First-principles data

[vdW-DF-C09] CdNbNi2 in P4/mmm, on the lattice of CdNbPt2: mean density of states in a window of roughly ±0.2 eV centred on E_F = 0.782 states/eV per atom
[AM05] SrPd2GeP in I4mm: formation enthalpy = -0.8 eV atom⁻¹
[BEEF-vdW] TiNb2C2 in Immm: atomic volume = 13 Å³/atom
[DFT-PBEsol] NaNCO in R3m: calculated bandgap = 4.4 eV